First-principles data

At the GGA-PBEsol level, Nb2AlC in P63/mmc (in the Nb2SC lattice) shows an avg. NN distance rNN of 2.283 Å and an avg. NN distance at the Al site (6 neighbors) of 2.619 Å.
At the GGA-PBEsol level, CdSb2O6 in P-31m (in the PbSb2O6 lattice) shows an avg. NN distance rNN of 2.082 Å and an avg. NN distance at the Cd site (6 neighbors) of 2.509 Å.
According to GGA-PBEsol, cubic CdTe ((110) plane strained biaxially by -1.5%, remaining dimensions unchanged) has an avg. NN distance rNN of 2.785 Å, a minimum first-shell coordination distance d_min of Cd of 2.785 Å and a maximum distance from Cd to its first-shell neighbors of 2.789 Å.
According to GGA-PBEsol, GaBPSb in P3m1 ((0001) plane strained biaxially by +4.5%, remaining dimensions unchanged) has an avg. NN distance rNN of 2.197 Å, a minimum first-shell coordination distance d_min of B of 2.001 Å and a maximum distance from B to its first-shell neighbors of 2.001 Å.
According to GGA-PBEsol, CaGaSiH in P3m1 (-3% biaxial strain parallel to (0001)) (remark: doubtful) has an avg. NN distance rNN of 2.035 Å and a lattice strain perpendicular to the (0001) planes of 2.200 %.
According to r²SCAN, SnS in P42/mmc (on the lattice of PtS) has an avg. NN distance rNN of 2.322 Å and an avg. NN distance at the Sn site (4 neighbors) of 2.322 Å.
According to GGA-PBEsol, BaFBr in P4/nmm (in the BaFCl lattice) has an avg. NN distance rNN of 2.810 Å and an avg. NN distance at the Br site (9 neighbors) of 3.304 Å.
At the GGA-PBEsol level, KLiSe in P4/nmm ((110) plane strained biaxially by +1.5%, remaining dimensions unchanged) shows an avg. NN distance rNN of 2.876 Å, a minimum first-shell coordination distance d_min of K of 3.324 Å and a maximum distance from K to its first-shell neighbors of 3.418 Å.
At the GGA-PBEsol level, InGa2P3 in I-4m2 (in the InGa2As3 lattice) shows an avg. NN distance rNN of 2.492 Å and an avg. NN distance at the P site (4 neighbors) of 2.516 Å.
At the GGA-PBEsol level, NiSi2 in Fm-3m (under +4.5% shear between [001] and [110]) shows an avg. NN distance rNN of 2.308 Å, a minimum first-shell coordination distance d_min of Ni of 2.308 Å and a maximum distance from Ni to its first-shell neighbors of 2.359 Å.
According to GGA-PBEsol, hexagonal diamond Si in P63/mmc (+0.75% shear strain between [1-100] and [11-20]) has an avg. NN distance rNN of 2.344 Å, a minimum first-shell coordination distance d_min of Si of 2.344 Å and a maximum distance from Si to its first-shell neighbors of 2.365 Å.
At the GGA-PBEsol level, MoCoAgCu in I-4m2 (in the MoCoNiCu lattice) shows an avg. NN distance rNN of 2.505 Å and an avg. NN distance at the Ag site (12 neighbors) of 2.543 Å.
At the GGA-PBEsol level, MgSnN2 in R-3m (in the MgGeN2 lattice) shows an avg. NN distance rNN of 2.114 Å and an avg. NN distance at the Sn site (6 neighbors) of 2.117 Å.
According to GGA-PBEsol, B1 TiC (under +2.25% shear between [110] and [001]) has an avg. NN distance rNN of 2.147 Å, a minimum first-shell coordination distance d_min of C of 2.147 Å and a maximum distance from C to its first-shell neighbors of 2.147 Å.
According to GGA-PBEsol, TaAs in I41md (in the TaP lattice) has an avg. NN distance rNN of 2.515 Å and an avg. NN distance at the As site (6 neighbors) of 2.517 Å.
According to GGA-PBEsol, Sc2AlN3 in P-3m1 ((10-10) plane strained biaxially by +3%, remaining dimensions unchanged) has an avg. NN distance rNN of 2.172 Å, a minimum first-shell coordination distance d_min of Sc of 2.236 Å and a maximum distance from Sc to its first-shell neighbors of 2.257 Å.
According to GGA-PBEsol, NiAg2Al in F-43m (on the lattice of NiCu2Al) has an avg. NN distance rNN of 2.468 Å and an avg. NN distance at the Ag site (8 neighbors) of 2.468 Å.
According to r²SCAN, RuMo3N4 in P-6m2 (in the TaMo3N4 lattice) has an avg. NN distance rNN of 2.116 Å and an avg. NN distance at the Ru site (6 neighbors) of 2.284 Å.
According to GGA-PBEsol, In2AlSb3 in I-4m2 (in the Ga2AlSb3 lattice) has an avg. NN distance rNN of 2.636 Å and an avg. NN distance at the In site (4 neighbors) of 2.696 Å.
According to r²SCAN, IrAl3 in P63/mmc (-4.5% biaxial strain in the (0001) plane, other dimensions held) has an avg. NN distance rNN of 2.454 Å, a minimum first-shell coordination distance d_min of Al of 2.354 Å and a maximum distance from Al to its first-shell neighbors of 2.699 Å.
According to GGA-PBEsol, NaBr in Fm-3m (in the AgBr lattice) has an avg. NN distance rNN of 2.836 Å and an avg. NN distance at the Na site (6 neighbors) of 2.836 Å.
According to GGA-PBEsol, Al2BAs3 in P3m1 (under +1.2% shear between [1-100] and [0001]) has an avg. NN distance rNN of 2.266 Å, a minimum first-shell coordination distance d_min of Al of 2.388 Å and a maximum distance from Al to its first-shell neighbors of 2.467 Å.
At the GGA-PBEsol level, Zr2HfN3 in P-3m1 (in the Zr2TiN3 lattice) shows an avg. NN distance rNN of 2.211 Å and an avg. NN distance at the Hf site (6 neighbors) of 2.200 Å.
At the GGA-PBEsol level, β-Mg2Si (-2.25% [110] uniaxial strain, lateral dimensions fixed) shows an avg. NN distance rNN of 2.701 Å, a minimum first-shell coordination distance d_min of Mg of 2.701 Å and a maximum distance from Mg to its first-shell neighbors of 2.732 Å.
According to GGA-PBEsol, ScAlN2 in P3m1 (-4.5% biaxial strain in the (0001) plane, other dimensions held) has an avg. NN distance rNN of 1.885 Å, a minimum first-shell coordination distance d_min of Al of 1.840 Å and a maximum distance from Al to its first-shell neighbors of 1.901 Å.
At the GGA-PBEsol level, LiZnAs in F-43m (on the lattice of LiZnP) shows an avg. NN distance rNN of 2.457 Å and an avg. NN distance at the As site (8 neighbors) of 2.457 Å.
According to r²SCAN, AlTiCN in R3m (on the lattice of AlZrCN) has an avg. NN distance rNN of 2.145 Å and an avg. NN distance at the Ti site (6 neighbors) of 2.236 Å.
At the GGA-PBEsol level, MoW2 in I4/mmm (in the NbW2 lattice) shows an avg. NN distance rNN of 2.762 Å and an avg. NN distance at the Mo site (8 neighbors) of 2.762 Å.
According to GGA-PBEsol, Hf2InC in P63/mmc (on the lattice of Ti2InC) has an avg. NN distance rNN of 2.352 Å and an avg. NN distance at the Hf site (3 neighbors) of 2.164 Å.
At the GGA-PBEsol level, ScGaPAs in R3m (in the InGaPAs lattice) shows an avg. NN distance rNN of 2.429 Å and an avg. NN distance at the Sc site (4 neighbors) of 2.541 Å.
According to GGA-PBEsol, ordered Ga0.5Al0.5P in P3m1 (in the GaAlAs2 lattice) has an avg. NN distance rNN of 2.452 Å and an avg. NN distance at the P site (4 neighbors) of 2.456 Å.
At the GGA-PBEsol level, YMg in Pm-3m (in the YZn lattice) shows an avg. NN distance rNN of 3.050 Å and an avg. NN distance at the Mg site (8 neighbors) of 3.050 Å.